DFT results

additional Cl atom in a-Ti<sub>35</sub>Si<sub>22</sub>N<sub>43</sub>, in one cell, at the highest saddle of the easiest endless path, with nearby atoms Ti 2.37, Ti 2.38, N 2.42, N 2.42, Ti 2.44, N 2.49, Ti 2.55 Å away, without zero-point energy by PBEsol on rescaled r²SCAN geometries (remark: not checked against measurements; for H in metallic glasses such barriers are mostly above the measured ones; a learned potential made the glass) -> activation energy of permeation (per atom, from Cl2 gas) 2.56 eV
an extra H atom in amorphous WSi2, in one cell, at the highest saddle of the easiest endless path, with nearby atoms Si 1.74, W 1.81, W 2.24 Å away, without zero-point energy by PBEsol on rescaled r²SCAN geometries (remark: not checked against measurements; for H in metallic glasses such barriers are mostly above the measured ones; a learned potential made the glass) -> activation energy of permeation (per atom, from H2 gas) 0.87 eV, activation energy of diffusion 1.01 eV